{"formula": "CdAu2GeTe4", "sg": "Amm2, orthorhombic", "xc": "HSE06 hybrid DFT", "computed VBM–CBM gap [eV]": 0.00}